Simulation summary

CaBiS2Br (C2/m), +1% biaxial strain in the (010) plane; r2SCAN; static dielectric constant κ: 19.0